gas-phase Br-loss channel [PHBr]⁺ → [PH]⁺ + Br; ωB97M-V//ωB97X-D3(BJ) (remark: not checked against measurements); dissociation energy at 0 K: 3.86 eV